Computed values

## BST50 (space group P4mm), biaxial ε∥ = +3%, (001) plane
GW (G0W0@PBE) results
calculated band gap: 3.0 eV
experimental value: Ba0.5Sr0.5TiO3 (alloy, Pm-3m): optical gap 3.05 eV (film, spin-coated at 5500 rpm on Si(100), annealed 850 C, reflectance Tauc plot)

## PbZrO2Se (space group P4/mmm)
PBE results
bulk modulus: 101 GPa